First-principles data

| formula | space group | system | theory | result |
|---|---|---|---|---|
| Cu2InS3 | Fdd2 | (132) surface | r2SCAN+rVV10 | surface energy 0.71 J/m2 |
| MnIn2F6 | P-1 | - | HSE06+D3 | volume 13.7 Å³/atom |